Calculated properties

compound & functional & Hirshfeld partial charge on the Pt atom of the first product [e] & d(Br–H) of the new bond in the second product [Å] & Mayer bond order of the new Br-H bond in the second product & charge on the bromine centre in the second product by Hirshfeld partitioning [e] \\
\hline
gas-phase abstraction Pt(MeCp)(CH3)3 + Br → Pt(cyclo[C(CH2)CHCHCHCH])(CH3)3 + HBr & ωB97X-D3(BJ) & 0.49 & 1.42 & 0.99 & -0.10 \\